DFT results

Compound  System  Method  Remark  E(TS) − E(adsorbed reactants) [eV]  TS energy relative to isolated reactants [eV]  Back-reaction barrier from an intermediate [eV]
geminal-silanol-terminated α-quartz SiO2(0001) (9.7 OH nm⁻²)  etch step (*O)SiF3 + NH3(g) → *OH + SiF3(NH2)(g) (NH3 breaking the last Si-O back bond; once the site has reacted with 1 HF), simulation cell of 1.44 nm²  r²SCAN+rVV10  this method missed its lab check on barriers; a higher saddle may lie on the way  1.44  0.64  0.63